DFT results

Crystal & Space group & Case & Method & Remark & Result \\
\hline
Ga3IrMg3Ge2 (10-10) surface & P-62m & d_slab = 11.8 Å & DFT (PBEsol) & - & work function 3.92 eV \\
Pd2MoGe3 (010) surface & Pmc21 & d_slab = 9.3 Å & hybrid DFT (HSE06) & - & theoretical band gap 0.00 eV \\
ZrMoSi & Pnma & (001) surface, 16.3 Å film & MS-B86bl & - & work function 3.92 eV \\
InRuSc2 (110) surface & P4/mmm & d_slab = 9.2 Å & DFT (r2SCAN) & - & work function 4.00 eV \\
PdSrP (100) surface & I41md & d_slab = 6.3 Å & DFT (PBEsol) & - & work function 3.59 eV \\
Ni2ZrSi2 & I4/mmm & Re-on-Ni substitution, on 1 of 10 sublattice sites & r2SCAN+rVV10 & - & density of states within about 0.4 eV of the Fermi level 0.517 states/eV per atom \\
pyrite-type PbO2 & Pa-3 & (110) surface, 7.6 Å film & HSE12s & - & electron affinity 7.22 eV \\
Pt2PdB & Cmcm & (100) surface, 6.7 Å film & DFT (r2SCAN) & doubtful & density of states within about 0.2 eV of the Fermi level 0.412 states/eV per atom \\
CdCsAs (100) surface & P4/nmm & d_slab = 9.2 Å & r2SCAN+rVV10 & - & surface energy 0.49 J/m2 \\
Ga4YMg2 (001) surface & C2/c & d_slab = 8.7 Å & HISS & - & work function 3.97 eV \\
RhCoLa2O6 (11-20) surface & R-3 & d_slab = 11.2 Å & HISS & - & theoretical band gap 2.49 eV \\
YLa3O6 & P-6m2 & neutral Y-on-La antisite defect (site 2 of 3), 30-atom simulation cell, with respect to the elemental phases & optB88-vdW & doubtful: it includes the strain energy of another functional's geometry & formation energy -0.32 eV \\
Ag3Ba2Se2S2 (100) surface & I4/mmm & d_slab = 9.5 Å & DFT (PBEsol) & - & work function 4.88 eV \\
PdMnTe4 & - & (010)-cut slab, thickness ≈ 8 Å, indexed as {11-20} in the underlying hexagonal cell & hybrid DFT (HSE06) & - & largest spin moment on one atom 4.126 μB \\
PbNiTh (110) surface & F-43m & d_slab = 9.3 Å & SevenNet-l3i5 (machine-learned potential) & - & surface energy 1.01 J/m2 \\
Al2Ca3P4 & C2/c & Ge-on-P substitution (6-fold site), on 1 of 16 sublattice sites & hybrid DFT (HSE06) & doubtful: it includes the strain energy of another functional's geometry & substitution energy 2.60 eV \\
WRb2ClI2Br3 & Fmm2 & - & mBEEF & - & density of states within about 0.4 eV of the Fermi level 0.846 states/eV per atom \\
Al3As2Sb & Pm & - & DFT (r2SCAN) & - & lattice constant a 7.165 Å; lattice constant b 4.133 Å; lattice constant c 10.11 Å \\
Pb2SnSSe2 & P-3m1 & - & hybrid DFT (HSE06) & doubtful: it includes the strain energy of another functional's geometry & formation energy -0.52 eV/atom \\
Chevrel-phase Mo6YS8 & - & neutral Y-on-Mo antisite defect, 30-atom simulation cell, with respect to the elemental phases & hybrid DFT (HSE06) & doubtful: it includes the strain energy of another functional's geometry & formation energy -0.63 eV \\
Na3Ba2CaSb2Bi & Amm2 & - & DFT-LDA & doubtful: it includes the strain energy of another functional's geometry & energy of mixing from Na3Ba3Sb2Bi and Na3Ca3Sb2Bi in the P-62m structure 2.957 meV/atom \\
ordered Hf0.2Zr0.8Se2 & C2/m & neutral Se-site vacancy (site 1 of 5), 30-atom simulation cell, with respect to the elemental phases & optB88-vdW & doubtful: it includes the strain energy of another functional's geometry & formation energy 3.21 eV \\
BaSi2 & P6/mmm & Cr-on-Si substitution, on 1 of 24 sublattice sites & PBEsol+DMFT & - & largest lasting moment of a d shell in the paramagnet 4.352 μB; largest instantaneous moment of a d shell 4.434 μB \\
CaScZnGa & F-43m & (110) surface, 12.2 Å film & DFT (r2SCAN) & - & density of states within about 0.2 eV of the Fermi level 0.484 states/eV per atom \\
Pt2Hf3Se10 & C2/m & nanosheet, 1 monolayer & SevenNet-0+D3(BJ) (machine-learned potential) & - & cleavage energy 0.50 J/m2 \\
PdAuNiSn2 & P3m1 & (11-20) surface, 8.7 Å film & DFT-LDA & - & work function 4.66 eV \\
V3Ba2O9 & P21 & - & DFT (PBEsol) & - & largest spin moment on one atom 0.713 μB \\
Mo3NbAs6 & Cm & neutral Nb-on-As antisite defect (site 6 of 6), 30 atoms/cell & DFT (PBEsol) & - & density of states within about 0.4 eV of the Fermi level 0.466 states/eV per atom \\
HgFeO & C2/m & - & DFT (PBEsol) & - & lattice constant a 8.828 Å; lattice constant b 3.589 Å; lattice constant c 6.148 Å; density 9.543 g/cm³; mean distance to the nearest neighbour 2.106 Å; β of the conventional cell 103.2 ° \\
Ni4Pt3Fe6Mn & P4mm & - & DFT (r2SCAN) & - & formation energy -0.19 eV/atom \\
AlIn2NiIr2Ti3 (010) surface & Amm2 & d_slab = 12.6 Å & DFT (r2SCAN) & - & mean distance to the nearest neighbour 2.539 Å; distance between the film's outermost nuclei 10.68 Å; shortest distance between two atoms 2.382 Å \\
CoIrZrMg & F-43m & - & hybrid DFT (HSE06) & - & density of states within about 0.4 eV of the Fermi level 0.188 states/eV per atom \\